Computed values

L12 AuPd3 by WC => ΔE_mix vs. Fm-3m Pd and Fm-3m Au -43.01 meV per atom
L10 PdAu (space group P4/mmm) by rev-vdW-DF2 => ΔE_mix vs. Fm-3m Pd and Fm-3m Au -79.43 meV per atom
Cu3Au-type Au3Pd by DFT (PBEsol) (remark: doubtful: it includes the strain energy of another functional's geometry) => ΔE_mix vs. Fm-3m Pd and Fm-3m Au -76.38 meV per atom